Q: What does r2SCAN+rVV10 with HSE06 band edges give for I-4 ZnAl2Se4(001) on P-3m1 Er2O2Se(01-11) (remark: 4f levels left out)?
A: The band offset VBM(ZnAl₂Se₄) − VBM(Er₂O₂Se) is -0.69 eV and the band offset CBM(ZnAl₂Se₄) − CBM(Er₂O₂Se) is -0.44 eV.

Q: What does r2SCAN+rVV10 with HSE06 band edges give for C2/c Nb2O5(001) on R-3m MgCN2(01-12)?
A: The band offset VBM(Nb₂O₅) − VBM(MgCN₂) is -1.64 eV and the band offset CBM(Nb₂O₅) − CBM(MgCN₂) is -2.56 eV.

Task: estimate the r2SCAN+rVV10 with dielectric-dependent hybrid r2SCAN band edges result for F-43m CuI(110) on I-42d ZnSnAs2(110) (remark: not checked against measurements).
Answer: band offset VBM(CuI) − VBM(ZnSnAs₂) -0.54 eV and band offset CBM(CuI) − CBM(ZnSnAs₂) 1.77 eV

Q: What does r2SCAN+rVV10 with HSE06 band edges give for the RbErO₂(101̄4)/GdTaO₄(010) heterojunction (remark: 4f levels left out)?
A: The band offset VBM(RbErO₂) − VBM(GdTaO₄) is 1.47 eV and the band offset CBM(RbErO₂) − CBM(GdTaO₄) is 0.95 eV.